{"compound": "Ti6In2CN", "space_group": "Fm-3m", "method": "N12", "formation energy [eV atom⁻¹]": -0.75}
{"compound": "YAuSSe", "space_group": "Cmm2", "method": "HSE06", "calculated band-gap energy [eV]": 1.14}